Compound  Space group  Case  Functional  Remark  Result
cubic Mg₂Rh₆C (magnesium rhodium carbide)  Fm-3m  (111) face, 4.5 Å thick film  hybrid DFT (HSE06)  -  workfunction 4.6 eV
LiAlO2  I41/amd  (110) surface, 5.5 Å film  DFT (r2SCAN)  -  electron affinity (EA) 1.7 eV
Na2Sc2TiSn3O12  R3  -  DFT (r2SCAN)  -  volume 12 A^3/atom
monoclinic Ag₅F₆ (silver fluoride)  C2/m  -  DFT (r2SCAN)  -  density of states within about 0.4 eV of the Fermi energy 0.432 states/eV per atom
tetragonal YZrGe (yttrium zirconium germanide)  I4/mmm  (100) face, 8.2 Å thick film  hybrid DFT (HSE06)  -  calculated E_g 0.0 eV
CoMg4Zn4  P-6  -  DFT (PBEsol)  doubtful: the cell and its end members may not have kept one structure  energy of mixing ΔE_mix (reference states: CoZn₈ and CoMg₈, both in space group P-62m) -7.733 meV/atom
tetragonal CdHg₃Te₄ (cadmium mercury telluride)  I-42m  Va(Cd)⁰ center, periodic cell with 32 atoms  hybrid DFT (HSE06)  -  calculated largest gap near E_F 0.430 eV; calculated E_LUMO − E_HOMO 0.000 eV
orthorhombic Au1 Sb1 Te2  Cmmm  Auᵢ⁰ center, periodic cell with 32 atoms  AM05  -  density of states within about 0.4 eV of the Fermi energy 0.472 states/eV per atom